Computed values

the aqueous cleavage of the Ge-Si bond of Ge(SiH3)(OH)2-SiH3 (a cluster model of SiGe) by OH⁻ with N(CH3)4⁺, 3 further explicit waters, etchant at 1 mol/L, its parts already together, associative path; r²SCAN-D4/SMD//B3LYP-D4 (remark: this method missed its lab check; ωB97M-V's barriers for Ge and SiGe are far above those from measured etch rates); Gibbs energy barrier at 25 °C (largest rise from the reactants or any minimum reached first): 72.6 kJ/mol; log10 of the Eyring rate per bond in s⁻¹ (25 °C, 1 mol/L of preassociated etchant): 0.1
the transition state of the gas-phase oxygen transfer Rh(acac)(CO) + N2O → RhO(acac)(CO) + N2, singlet path; acac: acetylacetonate; ωB97X-D3(BJ) (remark: spin-contaminated); magnitude of the imaginary frequency: 770 cm-1; Rh-N distance (additional bond between the two reactants): 2.87 Å; Rh-N Mayer bond order (additional bond between the two reactants): 0.12; total Hirshfeld charge on the first reactant's atoms: 0.21 e; magnitude of the net spin population on the first reactant's atoms: 0.56
Ta(110) under 1.5% of biaxial compression; r²SCAN+rVV10; work function: 5.06 eV
gas-phase dissociative electron attachment e⁻ + SiCpCl3 → SiCpCl2⁻ + Cl; B2GP-PLYP-D3(BJ)//ωB97X-D3(BJ) (remark: not checked against measurements); thermochemical threshold energy at 0 K: 2.11 eV
methylated amorphous SiO$_{2}$ as a model for SiOCH, with 2.8 Si–CH$_{3}$ nm⁻² and 1.4 OH nm⁻², Si2Cl6 adsorbed on a full inhibitor layer of (dimethylamino)trimethylsilane (bound by SiMe3(NMe2) + H* → SiC3H9* + C2H7N; 0.7 per nm²), 1.45 nm² cell; r²SCAN+rVV10 (remark: not checked against measurements; one patch of a glass that a learned potential made; the slab may have a lower form); molecular adsorption energy (negative if bound): -0.50 eV
Mo (110), bare, trimethylgallium adsorbed on a full inhibitor layer of aniline (bound by aniline → C6H6N* + ½ H2; 2.6 per nm²), 1.54 nm² cell; rev-vdW-DF2//r²SCAN+rVV10 (remark: not checked against measurements); molecular adsorption energy (negative if bound): -0.60 eV
LuAgSi (P$\bar{6}$2m), r2SCAN structure; r²SCAN+SOC + Boltzmann transport with a constant mean free path (remark: not checked against measurements); transverse orbital magnetoresistance Δρ/ρ (averaged over three axes, with field times mean free path at 100 T nm): 2.3 %; transverse orbital magnetoresistance Δρ/ρ (averaged over three axes, with field times mean free path at 1000 T nm): 88 %; longitudinal orbital magnetoresistance Δρ/ρ (averaged over three axes, with field times mean free path at 100 T nm): 0.59 %; longitudinal orbital magnetoresistance Δρ/ρ (averaged over three axes, with field times mean free path at 1000 T nm): 13 %
Ru (0001), bare, reaction Ru(chd)(CO)3 → C9H7O3Ru* + H* (by C-H scission; Ru(chd)(CO)3 = tricarbonyl(1,3-cyclohexadiene)ruthenium) at a full inhibitor layer of pyridine (bound by pyridine → pyridine*; 2.5 per nm²), 1.57 nm² cell; r²SCAN+rVV10 (remark: not checked against measurements; no path to this product was searched; the inhibitors move aside, over an unknown barrier); reaction energy (from the separated reactants to the adsorbed products): -2.39 eV
vacant O site in amorphous In–Ga–Zn oxide (In:Ga:Zn = 2:3:1), 174-atom sample no. 8; DD-PBE0 + transition-state theory with r²SCAN prefactors (remark: a learned potential made the glass; not checked against measurements; corrected for the glass's own relaxation); activation energy of the defect's diffusivity (charge +2, 100 to 400 °C): 1.09 eV; log10 of the diffusivity's Arrhenius prefactor in cm²/s (charge +2, 100 to 400 °C): -2.0
Cu (111), bare, reaction MoCl5 → MoCl5* (between the inhibitors) at a full inhibitor layer of acetic acid (bound by AcOH → C2H3O2* + ½ H2; 6.7 per nm²), less one molecule per cell,, 1.48 nm² cell; optB88-vdW//r²SCAN+rVV10 (remark: not checked against measurements; the inhibitors move aside, over an unknown barrier; the top may be a constrained point on the way into the layer); transition-state energy (relative to the separated reactants): -0.76 eV
perovskite (BaTiO$_{3}$)_8 containing 5 substitutional Ca at Ba positions, one quasi-random cell, stress-free, space group Pmm2; DD-PBE0 on r²SCAN+rVV10 geometries (remark: not checked against measurements); theoretical band gap: 3.55 eV
aqueous cleavage of the B-O bond of [B(OH)2F-OSiH3]⁻ (a cluster model of borosilicate glass) by water (helped by H3PO4), 3 further explicit waters, etchant at 1 mol/L, dissociative path; ωB97M-V/C-PCM//B3LYP-D4 (remark: this method missed its lab check); Gibbs energy barrier at 25 °C (largest rise from the reactants or any minimum reached first): 27.1 kJ/mol; log10 of the Eyring rate per bond in s⁻¹ (25 °C, 1 mol/L of etchant): 8.0
clean monoclinic HfO$_{2}$($\bar{1}$11), reaction SiMe3Cl → SiMe3* + Cl* (dissociative adsorption), 1.31 nm² cell; rev-vdW-DF2//r²SCAN+rVV10 (remark: r2SCAN+rVV10 missed its lab check on barriers; a lower path may exist); activation barrier (from the adsorbed state): 0.50 eV; transition-state energy (relative to the separated reactants): -0.19 eV; reverse barrier: 1.67 eV; overall barrier (largest rise from any state to a later one): 0.50 eV
gas-phase dissociative electron attachment e⁻ + GeCp(OH) → Ge(OH) + Cp⁻; CCSD(T)//ωB97X-D3(BJ) (remark: not checked against measurements); thermochemical threshold energy at 0 K: 1.03 eV
c-[CCHCHCHCH]* → CHCHCHCHC* on Rh(111); r²SCAN+rVV10//rev-vdW-DF2 (remark: the same calculation in rev-vdW-DF2 missed its lab check; the slab's lower magnetic state isn't used); activation barrier from the adsorbed reactant: 0.87 eV
gas-phase reaction Rh(acac)(cod) → Rh(cod) + acac, acac: acetylacetonato, cod: 1,5-cyclooctadiene; a collision-limit estimate on CCSD(T)//PBE0-D3(BJ) (remark: not checked against measurements); log10 of an upper bound on the high-pressure rate constant in s⁻¹ (200 °C): -26.3; log10 of an upper bound on the high-pressure rate constant in s⁻¹ (300 °C): -17.9; log10 of an upper bound on the high-pressure rate constant in s⁻¹ (400 °C): -12.0
short-circuited Mo(110)/Pca2_1-Hf$_{0.5}$Zr$_{0.5}$O$_{2}$(001)/Mo(110) heterostructure, 8 cation planes thick, ordered alloy, bcc Mo strained to fit the film, abrupt single-domain model, polarization counted from cubic fluorite, polarized from bottom to top, with one O vacancy between cation planes 4 and 5 from the bottom, on a site that is threefold in the bulk, one per 79 Å², neutral cell; PBEsol on r²SCAN+rVV10 geometries (remark: not checked against measurements); vacancy formation energy (relative to O2 at 0 K, uncorrected): 6.29 eV
H-covered Al(100) at a coverage of 25.1 H atoms/nm², starting from the clean surface, reaction 1/2 H2(g) → H(surface), 1.27 nm² cell; rev-vdW-DF2//r²SCAN+rVV10 (remark: r2SCAN+rVV10 missed its lab check; a rebuilt layer, which a real surface needn't reach); mean reaction energy (from zero up to this coverage): 0.02 eV; mean reaction energy (from 18.9 per nm² up to this coverage): -0.02 eV
Sc$_{4}$Rh$_{7}$Ge$_{6}$ (Im$\bar{3}$m), r2SCAN structure; r²SCAN + Boltzmann transport with a constant mean free path (remark: this method missed its lab check); ordinary weak-field Hall coefficient at 295 K (negative if electron-like): 4.76 ×10⁻¹⁰ m³/C
one In solute atom at a substitutional site 2.0 Å under the FM Ni(111) surface; rev-vdW-DF2; height of In above the clean surface's top atoms: -1.91 Å; displacement of In from the lattice site: 0.08 Å; distance from In to the nearest Ni: 2.52 Å; Bader charge of In: 0.54 e; change in the slab's magnetic moment: -2.5 μB; largest displacement of a host atom: 0.19 Å
gas-phase reaction Al(CH3CH(CH2)CH3)2F → Al(CH3CH(CH2)CH3)2 + F; a collision-limit estimate on ωB97M-V//PBE0-D3(BJ) with Lindemann falloff (remark: not checked against measurements); log10 of an upper bound on the rate constant in s⁻¹ (300 °C, in 100 Pa of N2): -44.1
monoclinic ZrO$_{2}$, Mo$_\text{Zr}$ center, net spin 1 μB at charge +1 and 2 μB at charge 0; DFT-HSE06 (remark: the host also self-traps holes; such values missed their lab check); emission width at 0 K (hole capture at charge 0): 0.53 eV
C at the coincidence interface of Mo(110) with β-Si3N4(0001), one solute atom per 1.05 nm², matched at 15:2 surface cells, rotated by 19.5°, Si3N4 strained by 3.6% and 1.5%; DFT-PBEsol (remark: the same calculation in r2SCAN missed its lab check; an idealized interface, with no sites tried inside the Si3N4; the fracture surfaces are metastable); Rice-Wang change in the work of separation per solute atom (negative if embrittling) (solute on the Mo fracture surface): 0.12 eV
supported Co_5 cluster on a single layer of WSe$_{2}$, unreacted with the surface; r²SCAN+rVV10 (remark: this method missed its lab check; rests on an intact structure that is metastable against reacting with the surface); energy of the heaped or upright form less the flat-lying form: -0.40 eV